DFT results

formula, system, method, remark, "core-level O 1s binding-energy shift (relative to O bonded to H and C in gaseous EtCOOH, after adding the adsorbate-free surface's work function) [eV]"
pristine copper (111) substrate, "O atom (bonded to H and C) of intact adsorbed EtCOOH, coverage 1.14 × 10¹⁴ cm⁻²", PBEsol ΔSCF on r2SCAN+rVV10 geometries, not checked against measurements, -1.64